Computed values

[r2SCAN+rVV10] CsRbBeI4 [P21/m]: average electron effective mass = 0.38 m_0
[r²SCAN] potassium strontium neptunium oxide KSrNpO₄ [I4mm]: average electron effective mass = 3.80 m_0
[r²SCAN] olivine-type EuNaGeO₄: average electron effective mass = 20.00 m_0
[r2SCAN+U] Mn₂Ge₂O₇ [C2/m]: average electron effective mass = 4.30 m_0
[r2SCAN+rVV10] BaAsS₃ [P2₁/c]: average electron effective mass = 2.70 m_0
[r²SCAN] Fr₃B₁₂H₁₂Cl [R3̄m]: average electron effective mass = 0.42 m_0
[r2SCAN+rVV10] C₁₀H₁₈FNO₃ [P2₁]: average electron effective mass = 1.30 m_0
[r²SCAN] hafnium pyrophosphate (HfP₂O₇) [Pnnm]: average electron effective mass = 0.86 m_0
[r2SCAN+rVV10] RbBS2 [R-3c]: average electron effective mass = 3.10 m_0
[r2SCAN+rVV10] C12H16CaN12O16Rb2 [C2/m]: average electron effective mass = 3.60 m_0
[r²SCAN] cesium potassium indium oxide CsK₂InO₃ [C2/m]: average electron effective mass = 0.45 m_0
[r2SCAN+rVV10] RbLiHgTe2 [I-4m2]: average electron effective mass = 0.15 m_0
[r²SCAN] Ag₂Rb₃HAs₄O₁₄ [P1̄]: average electron effective mass = 2.80 m_0
[r²SCAN] Lu6SeO12 [R-3]: average electron effective mass = 0.92 m_0
[r2SCAN+U] VSnSbO₆ [P3̄1c]: average electron effective mass = 0.34 m_0
[r²SCAN] Rb2PbO3 [Cmc21]: average electron effective mass = 0.51 m_0
[r2SCAN+rVV10] C₁₃H₁₁NO₄ [P1̄]: average electron effective mass = 8.10 m_0
[r²SCAN] yttrium magnesium titanium sulfide YMgTiS₄ [Imma]: average electron effective mass = 0.79 m_0
[r²SCAN] zinc tin phosphide ZnSnP₁₄ [Pnma]: average electron effective mass = 1.10 m_0
[r2SCAN+rVV10] C10H21NO7Zn [P-1]: average electron effective mass = 11.00 m_0
[r2SCAN+rVV10] rubidium silver aluminum antimonide Rb₂AgAlSb₂ [Ibam]: average electron effective mass = 0.25 m_0
[r²SCAN] Ba2Sc2O5 [P4/mmm]: average electron effective mass = 0.76 m_0
[r2SCAN+rVV10] Sr₈Ge₃N₄ [Cc]: average electron effective mass = 0.18 m_0
[r2SCAN+rVV10] Pd₃As₂S₈ [P3̄m1]: average electron effective mass = 0.51 m_0